According to HSE06, In$_3$AlN$_4$ (P$\bar{4}$3m, no. 215) ((001) biaxial strain, ε$_∥$ = +2%, ε$_⊥$ = 0) has a computed band gap of 1.33 eV.

According to r2SCAN, Ba2MgSbO6 (Fm-3m) has an enthalpy of formation of -2.46 eV atom⁻¹.

At the PBEsol level, Mg$_5$Ag (R32, no. 155) shows an average volume per atom of 20.4 Å³ per atom.

According to PET-OMat-S (machine-learned potential), Na$_2$TaBiO$_6$ (R3, no. 146) (biaxial ε$_∥$ = +1.6%, (0001) plane) has an average volume per atom of 13.2 Å³ per atom.

According to PET-OMat-S (machine-learned potential), Ag$_2$CuGeTe$_4$ (I$\bar{4}$2m, no. 121) has an enthalpy of formation of -0.09 eV atom⁻¹.

According to r2SCAN, BaAg$_2$GeS$_2$Te$_2$ (C2, no. 5) has a directional harmonic mean hole mass ⟨1/m$_h$*⟩⁻¹ of 0.592 m_e.

At the rMS-RPBEl level, FrLiS (Cmcm) shows a computed smallest valence-to-conduction band gap at the same k-point of 2.472 eV.

According to PBEsol, Cd$_5$S$_2$Se$_3$ (R3m, no. 160) ((0001) biaxial strain, ε$_∥$ = +1%, ε$_⊥$ = 0) (remark: without LO-TO splitting) has a top zone-centre optical mode of 280 cm-1.

According to r2SCAN, Cd$_5$Se$_3$Te$_2$ (Imm2, no. 44) (remark: without LO-TO splitting) has a top zone-centre optical mode of 189 cm-1.

At the r2SCAN level, CsRbNaAlH6 (F-43m) (+1% biaxial strain in the (001) plane) shows an E$_{strained}$ − E$_{unstrained}$ of 0.410 meV per atom and a mean biaxial stress (tension positive) of 0.430 GPa.

According to r2SCAN, V$_2$Zn$_2$C (R$\bar{3}$m, no. 166) has a crystal density of 6.564 g cm⁻³, an average distance from each atom to its closest neighbor of 2.285 angstrom, a unit-cell parameter a of 2.844 angstrom and an avg. NN distance at the Zn site (12 neighbors) of 2.795 angstrom.

At the r2SCAN level, La2W4SiGe3C2 (I4mm) shows a unit-cell parameter a of 6.001 angstrom, a length of lattice vector c of 11.21 angstrom, a crystal density of 10.55 g cm⁻³, an average distance from each atom to its closest neighbor of 2.354 angstrom, a minimum first-shell coordination distance d$_{min}$ of Si of 2.500 angstrom and a distance from silicon to the furthest atom in its first coordination sphere of 2.574 angstrom.

At the PET-MAD-S 1.6 (machine-learned potential) level, BaCaAu2Sb2 (P-3m1) shows an average volume per atom of 28.3 Å³ per atom.

At the HSE06 level, WSn$_2$S$_2$Se$_4$ (P3m1, no. 156) shows an electronic DOS in a window of about ±0.2 eV centered on the Fermi energy of 0.169 states/eV per atom.

At the PBEsol level, WNi$_3$ (P6$_3$/mmc, no. 194) (remark: without LO-TO splitting) shows a top zone-centre optical mode of 271 cm-1.

According to r2SCAN, NbWRuC$_3$ (Amm2, no. 38) has an enthalpy of formation of -0.04 eV atom⁻¹.